Calculations on SrZrSi2O7 (C2) with r2SCAN shifted to the HSE06 gap yield a n_∞ of 1.74, an electronic dielectric constant of 3.03, a refractive index at 589 nm of 1.76, a Δn (long-wavelength limit) of 0.043, a birefringence value (Δn) at λ = 589 nm of 0.045 and a V_d of 55. With DFT-r2SCAN, we obtain for Ag2Ga6Al (P-6m2) a Fermi-level density of states of 0.36 per eV per atom. Calculations on CsScSnF6 (P3) with DFT-r2SCAN yield an E_g (r2SCAN, no SOC) of 5.11 eV. With DFT-r2SCAN, we obtain for LiRh(SO4)2 (C2/m) a DOS effective mass m_d* of the conduction band of 5.1 m_0, an effective density of states in the conduction band at 300 K of 2.9e+20 cm⁻³, a CB1–CB2 separation of 0.59 eV, a valence-band hole effective mass of 4.6 m_0, a hole DOS effective mass of 19 m_0 and an effective density of states for holes at T = 300 K of 2e+21 cm⁻³. Calculations on Fe2ScOsO8 (Cmmm) with r2SCAN+U yield an effective hole mass parallel to b of 1.7 m_0, an a-axis hole effective mass of 2.3 m_0 and a m_h* along c of 2.9 m_0. Calculations on Ba3Co4Si16 (I4/mmm) with DFT-r2SCAN yield a reflection dip wavelength λ_dip of 490 nm and a reflectivity at the bottom of the spectral dip of 49 %. With DFT-r2SCAN, we obtain for CrCo2Rh (I-4m2) an Im ε_inter at ħω = 0.5 eV of 61, an Im ε_inter at ħω = 0.75 eV of 48, an Im ε_inter at ħω = 1 eV of 44, an Im ε_inter at ħω = 1.25 eV of 44, an Im ε_inter at ħω = 1.5 eV of 42 and an Im ε_inter at ħω = 2 eV of 35. With DFT-r2SCAN, we obtain for Mg9Ge5 (R-3) a cell volume per atom of 20 Å³ per atom. Calculations on TiCrP (P-62m) with DFT-r2SCAN yield an electric field gradient (EFG) V_zz at titanium nuclei of 2.28 ×10²¹ V/m², a Ti-site field-gradient asymmetry parameter of 0.73, a magnitude of the Ti quadrupole coupling constant of 13.6 MHz, a highest NQR transition frequency for Ti of 2.76 MHz, an electric field gradient (EFG) V_zz at chromium nuclei of 2.99 ×10²¹ V/m² and a Cr-site field-gradient asymmetry parameter of 0.13. With r2SCAN shifted to the HSE06 gap + SOC, we obtain for tetragonal CsPb2Cl5 (I4/mcm) an ordinary refractive index at 589 nm of 2.14 and a refractive index n_c at 589 nm of 2.06. With DFT-r2SCAN, we obtain for ZnF2 (Pbcn) an E_g (r2SCAN, no SOC) of 4.43 eV. When ZnF2 (P42/mnm) is measured, the band gap is 7.0 eV. With DFT-r2SCAN, we obtain for NbNiP (Pnma) (remark: metallic, and in good metals electrons carry most of the heat) a K/G of 2.23, a longitudinal sound velocity v_L of 6.90 km/s, a sound velocity v_T (shear mode) of 3.66 km/s, a Debye velocity of 4.09 km/s, a Debye temperature (Θ_D) of 519 K and a minimum phonon thermal conductivity of 1.4 W/(m K). Calculations on HfSiAs (P4/nmm) with DFT-r2SCAN yield a Fermi-level DOS including spin-orbit effects of 0.31 per eV per atom. Calculations on Hg3BeTe4 (I-42m) with r2SCAN+rVV10 yield an average Bader volume per Hg atom of 29.2 Å3, an average Bader volume per Be atom of 3.1 Å3 and an average Bader volume per Te atom of 39.5 Å3. Calculations on Au4Zn8Ga (Pmm2) with DFT-r2SCAN yield a nearest-neighbour Au–Zn distance of 2.61 Å, a nearest-neighbour Zn–Ga distance of 2.62 Å, a smallest zinc–zinc separation d_min of 2.62 Å and a smallest gold–gold separation d_min of 2.75 Å. Calculations on Co2RhSe4 (P-1) with DFT-r2SCAN yield a stiffness matrix element C24 of -12.2 GPa, a stiffness matrix element C25 of -4.1 GPa, a stiffness matrix element C26 of -13.8 GPa, a stiffness matrix element C34 of 6.6 GPa, a stiffness matrix element C35 of 16.6 GPa and a stiffness matrix element C36 of -5.3 GPa.